Calculated properties

transition-state theory on rev-vdW-DF2//r2SCAN+rVV10 (no better than guessing on published processes) predicts that the initial uptake of (benzene)(1,3-cyclohexadiene)ruthenium after the inhibitor aniline (100 Pa; a full layer wherever it stays) on bare ruthenium(0001) versus amorphous SiO2, OH coverage 4.1 nm⁻² (precursor at 10 Pa) (remark: this method missed its lab check on sticking probabilities; first steps on ideal surfaces, not a film's selectivity; one patch of a glass that a learned potential made; the limits are for a further step that takes 1 s or no time; the slab has a lower form; this approach missed its lab check on selectivity; uptake on Ru(0001) is rough; uptake on SiO2 may be too low) has a lower bound on the uptake rate on Ru(0001) relative to that on SiO2 at 150 °C, as log10 of -2.6, a lower bound on the uptake rate on Ru(0001) relative to that on SiO2 at 250 °C, as log10 of -2.0, a lower bound on the uptake rate on Ru(0001) relative to that on SiO2 at 350 °C, as log10 of -1.7, a maximum log10 ratio of uptake rates, Ru(0001) over SiO2, at 150 °C (upper bound) of 0.8, a maximum log10 ratio of uptake rates, Ru(0001) over SiO2, at 250 °C (upper bound) of 3.3 and a maximum log10 ratio of uptake rates, Ru(0001) over SiO2, at 350 °C (upper bound) of 5.0.